First-principles data

[DFT (LDA)] titanium carbide Ti6C in #162, keeping the Sc6C lattice: density of states within about 0.2 eV of the Fermi level = 1.495 states/eV per atom
[r²SCANh] MgGa2SSe3 in #1: calculated band gap = 3.17 eV
[r²SCAN+D3(BJ)] SnO (stannous oxide) in #31, -1.5% (100) biaxial strain: hole mass (harmonic mean over directions) = 0.737 m_e
[PET-OMat-S (machine-learned potential)] Ru-Co-Ni-Ti compound RuCo4NiTi2 in #166: shear modulus (Hill average) = 41.73 GPa, Young's modulus (Hill average) = 116.0 GPa, elastic constant C11 = 294.9 GPa, elastic constant C12 = 130.8 GPa, elastic constant C13 = 103.4 GPa, elastic constant C33 = 320.1 GPa
[DFT-PBEsol] NaLiV2S4 in P-3m1 (remark: doubtful): mean electronic relative permittivity = 14.41, long-wavelength refractive index (mean over directions) = 3.796
[DFT-HSE06] Zn4HgS2Te3 in #8: density = 5.760 g/cm³, mean distance to the nearest neighbour = 2.470 Å, lattice constant a = 21.77 Å, lattice constant b = 4.216 Å, lattice constant c = 5.930 Å, β of the conventional cell = 105.7 °
[DFT-HSE06] PdNb2Te6 in C2/m, -1.5% uniaxial strain along [010]: density of states within about 0.2 eV of the Fermi level = 0.196 states/eV per atom
[PET-OMat-S (machine-learned potential)] NaFeAs2O6 in #146 (remark: not the ground state): volume = 12.9 Å³ per atom